Calculated properties

An O atom (bonded to 1 Si at 1.60 Å and 1 Ga at 1.82 Å with an angle of 126°; 2.5 Å from the defect's centre; 0.9 Å into the amorphous SiO2 from the interface at the Ga face (0001) of GaN) at a Ga dangling bond (backed by three N) with added OH (charge 0; 0.4 Å into the amorphous SiO2 from the interface at the Ga face (0001) of GaN) in a stack of SiO2 on the polar faces of GaN was studied in DFT-HSE06 (remark: one small model of the interface), where its ground-state intrinsic atomic orbital (IAO) charge on the oxygen atom equals -0.88 e.

An O atom (bonded to 3 Hf at 2.03 to 2.19 Å; 2.4 Å from the defect's centre; 3.3 Å into the amorphous HfO2 from the SiO2/HfO2 interface nearest the channel's upper face) at an O vacancy (charge +1; spin moment 1 μB; 2.7 Å into the amorphous HfO2 from the SiO2/HfO2 interface nearest the channel's upper face) in a stack of HfO₂/SiO₂ gate stack on Si(001) was studied in DFT-HSE06 (remark: one small model of the interface), where its ground-state intrinsic atomic orbital (IAO) charge on the oxygen atom equals -0.75 e.